Relaxed structures from a DFT study of the aqueous cleavage of the Si-O bond of SiF3-OH by water (helped by H3PO4); 3 further explicit waters

They can include metastable forms and fragments. Learned potentials proposed many of the starting structures.

The reactants' complex (3 F, 12 H, 9 O, 1 P and 1 Si atoms, singlet), relaxed in B3LYP-D4 in a continuum of water:
26
pbc="F F F"
F 2.636 0.94 -1.674
Si 2.941 0.734 -0.122
F 2.506 2.1 0.57
F 4.519 0.659 0.018
O 2.285 -0.559 0.497
O 1.425 -1.151 -3.405
O -2.546 -1.002 -0.559
P -1.03 -0.758 -0.837
O -0.835 -1.47 -2.208
O -0.764 0.762 -1.116
O -0.154 -1.267 0.276
O -0.521 2.226 0.99
O -0.809 0.05 2.624
O -3.37 -0.402 1.798
H 1.306 -0.837 0.396
H 1.902 -0.405 -3.003
H 1.298 -0.897 -4.333
H 0.373 2.599 1.045
H 0.064 -1.331 -2.674
H -0.651 1.36 -0.289
H -2.886 -0.781 0.385
H -0.568 1.556 1.715
H -2.523 -0.248 2.285
H -0.353 -0.175 3.449
H -0.451 -0.549 1.929
H -3.793 -1.154 2.243

The products' complex (3 F, 12 H, 9 O, 1 P and 1 Si atoms, singlet), relaxed in B3LYP-D4 in a continuum of water:
26
pbc="F F F"
F -3.265 -0.28 -0.274
Si -2.676 1.011 -0.988
F -3.824 1.584 -1.922
F -2.46 2.093 0.156
O -1.076 -0.115 2.191
O -1.379 0.728 -1.857
O 2.756 -0.44 0.517
P 1.579 0.367 -0.112
O 0.634 -0.499 -0.904
O 2.32 1.443 -0.963
O 0.819 1.161 1.005
O -0.517 -2.369 0.754
O 2.008 -2.526 1.818
O 0.686 2.678 -2.545
H -0.201 -1.82 -0.001
H 0.07 0.659 1.494
H -0.582 0.195 -1.49
H 1.085 -2.656 1.49
H 2.493 -3.324 1.557
H 1.708 1.977 -1.585
H 2.491 -1.285 1.04
H -1.099 -3.048 0.381
H 0.46 3.569 -2.236
H -1.015 -1.013 1.783
H -0.134 2.156 -2.441
H -0.884 -0.244 3.133

An intermediate (3 F, 12 H, 9 O, 1 P and 1 Si atoms, singlet), relaxed in B3LYP-D4 in a continuum of water:
26
pbc="F F F"
F 1.17 -0.056 -3.239
Si 0.346 0.378 -1.904
F -0.666 -0.966 -2.115
F 1.393 1.718 -1.733
O -0.99 1.367 -1.897
O 3.001 2.753 0.201
O 1.217 -1.451 1.743
P 1.155 -0.08 1.056
O 2.538 0.544 1.329
O 0.903 -0.295 -0.454
O 0.059 0.841 1.625
O -2.202 0.796 0.616
O -0.747 -2.972 1.685
O -2.348 -1.822 -0.14
H -0.786 2.314 -1.852
H 2.624 3.514 0.671
H 2.431 2.62 -0.585
H -2.023 1.146 -0.284
H 2.737 1.479 0.915
H 0.372 -2.1 1.702
H -0.937 0.807 1.217
H -2.416 -0.156 0.453
H -1.379 -2.627 0.997
H -0.482 -3.856 1.384
H -3.155 -2.263 -0.448
H -1.815 -1.633 -0.942

An intermediate (3 F, 12 H, 9 O, 1 P and 1 Si atoms, singlet), relaxed in B3LYP-D4 in a continuum of water:
26
pbc="F F F"
F -0.107 1.757 -0.024
Si -1.687 1.878 -0.646
F -1.585 3.506 -0.545
F -3.263 2.009 -1.259
O -2.229 1.012 0.684
O 2.247 0.716 0.739
O -0.299 -2.885 2.747
P -0.106 -1.704 1.714
O 1.419 -1.439 1.912
O -0.897 -0.482 2.284
O -0.519 -2.063 0.326
O 0.255 -1.055 -1.887
O 2.738 -0.529 -1.641
O -1.152 1.12 -2.046
H -3.18 0.825 0.701
H 2.803 1.329 1.247
H 1.426 1.205 0.51
H -1.181 -3.296 2.738
H 2.74 -0.003 -0.806
H -1.413 0.099 1.621
H 1.263 -0.834 -1.828
H -0.03 -1.466 -0.992
H 3.074 0.067 -2.329
H 1.776 -0.587 1.487
H -1.835 1.007 -2.726
H -0.258 -0.185 -1.983

An intermediate (3 F, 12 H, 9 O, 1 P and 1 Si atoms, singlet), relaxed in B3LYP-D4 in a continuum of water:
26
pbc="F F F"
F -0.685 -2.799 -2.514
Si -1.115 -1.235 -2.407
F -2.426 -1.479 -3.418
F -0.48 -0.147 -3.437
O -2.039 -0.74 -1.126
O -0.458 2.988 0.314
O 2.188 -0.032 1.54
P 1.195 -1.171 1.983
O 0.852 -2.097 0.862
O -0.029 -0.543 2.7
O 1.928 -1.871 3.193
O 0.397 -0.995 -1.414
O -1.653 0.642 1.21
O 1.412 1.276 -0.62
H -0.154 3.623 0.983
H -0.966 3.513 -0.326
H 2.727 -2.374 2.957
H 1.933 0.48 0.709
H -2.995 -0.746 -1.287
H -0.718 -0.045 2.071
H 0.531 -1.507 -0.546
H 0.735 -0.066 -1.229
H -1.76 0.129 0.374
H -1.272 1.507 0.934
H 2.088 1.712 -1.161
H 0.765 1.976 -0.343

An intermediate (3 F, 12 H, 9 O, 1 P and 1 Si atoms, singlet), relaxed in B3LYP-D4 in a continuum of water:
26
pbc="F F F"
F 0.929 2.835 1.843
Si 1.237 1.28 1.488
F 2.783 1.4 2.105
F 0.87 0.1 2.56
O -0.508 1.171 0.959
O 1.729 0.852 -0.032
O -0.894 -1.256 -2.251
P -0.926 -1.947 -0.858
O -1.445 -1.094 0.252
O -1.8 -3.252 -1.079
O 0.503 -2.516 -0.598
O 0.198 1.023 -2.31
O -1.391 2.848 -0.88
O 1.295 -2.648 1.843
H -0.445 1.7 -2.008
H 0.791 -2.588 0.382
H 2.688 0.799 -0.163
H -1.073 3.764 -0.823
H -2.358 2.913 -0.943
H -2.746 -3.092 -1.249
H -0.463 -0.304 -2.285
H 0.83 0.964 -1.554
H 0.785 -3.281 2.372
H -0.848 1.85 0.301
H 1.13 -1.779 2.253
H -0.87 0.258 0.671

An intermediate (3 F, 12 H, 9 O, 1 P and 1 Si atoms, singlet), relaxed in B3LYP-D4 in a continuum of water:
26
pbc="F F F"
F -2.819 -1.696 0.859
Si -1.451 -0.734 0.741
F -0.695 -1.632 1.933
F -2.212 0.244 -0.383
O -2.07 0.392 2.055
O 3.24 -1.089 -0.46
O 0.451 1.17 -1.755
P 0.647 1.378 -0.198
O 0.126 2.716 0.185
O 2.197 1.318 0.1
O 0.056 0.157 0.536
O 1.122 -1.379 -2.143
O -2.091 2.878 1.633
O -0.864 -1.921 -0.562
H -1.688 0.248 2.937
H 3.256 -1.704 0.291
H 4.148 -1.082 -0.806
H 0.696 0.256 -2.07
H -2.123 1.419 1.884
H 2.629 0.432 -0.076
H 1.24 -1.884 -2.962
H 1.972 -1.421 -1.637
H -1.283 2.928 1.051
H -2.837 3.152 1.078
H -1.548 -2.422 -1.035
H -0.099 -1.723 -1.197
